- BaNbO3(100)/monoclinic HfO2(111) junction: r2SCAN+rVV10 (remark: this method failed a lab check: work of separation) W_sep 1.27 J/m²
- CaCO3(10-14)/Ca3BN3(110) heterojunction: r2SCAN+rVV10 with HSE06 band edges valence band offset E_v(CaCO3) − E_v(Ca3BN3) -3.69 eV, conduction band offset E_c(CaCO3) − E_c(Ca3BN3) 2.15 eV
- TiSi(210)/AlGaN2(010) [wurtzite (10-10)] junction: r2SCAN+rVV10 (remark: this method failed a lab check: work of separation) W_sep 2.11 J/m²
- Cu(111)/1L-WSSe (Se side down): r2SCAN+rVV10 with HSE06 band edges (remark: this method failed a lab check: a barrier's change between two contacts, against spectra) n-type SBH 0.763 eV, p-type SBH 1.17 eV
- R-3 CaSnF6(01-12) on P63/mmc InGaO3(0001): r2SCAN+rVV10 W_sep 0.660 J/m², shortest film–substrate distance 2.01 Å, interfacial dipole shift -1.04 eV
- NdNbO4(010)/YNbO4(010) junction: r2SCAN+rVV10 W_sep 1.96 J/m², shortest film–substrate distance 2.38 Å, interfacial dipole shift -0.256 eV
- Hf1 In2 Rh2 Ru1 (#99): PBEsol formation energy per atom -0.54 eV atom⁻¹
- NiSb on BP(110): r2SCAN specific interface energy γ_i 1.51 J/m²
- SrF2(111)/Rb2PbCl6(111) junction: r2SCAN+rVV10 W_sep 0.357 J/m², shortest film–substrate distance 2.64 Å, interfacial dipole shift 0.139 eV
- Al(110)/HfSiO4(101) junction, coincidence cell 2: r2SCAN+rVV10 shortest film–substrate distance 1.82 Å, interfacial dipole shift 1.66 eV
- InP(100)/ZnIn2Se4(100) heterojunction: r2SCAN+rVV10 with HSE06 band edges valence band offset E_v(InP) − E_v(ZnIn2Se4) 0.199 eV, conduction band offset E_c(InP) − E_c(ZnIn2Se4) -0.236 eV
- Pm(0001)/AlN(10-10) junction: r2SCAN+rVV10 (remark: this method failed a lab check: work of separation) W_sep 2.50 J/m²
- B7 C2 Na1 (#123): r2SCAN+rVV10 V/N 9.8 Å^3/atom
- junction between In0.125Ga0.875N and In0.25Al0.75N, (0001) orientation, at the in-plane lattice constant of GaN: HSE06 + SOC (remark: this method failed a lab check: barrier for holes) valence band offset E_v(In0.125Ga0.875N) − E_v(In0.25Al0.75N) 0.375 eV
- P6/mmm BaAg5(0001) on P-421m AgYTe2(001): r2SCAN+rVV10 with HSE06 band edges (remark: this method failed a lab check: a barrier's change between two metals on one substrate) n-type SBH 0.411 eV, p-type SBH 1.03 eV
- B3 Ti1 W1 (#63): r2SCAN V/N 9.2 Å^3/atom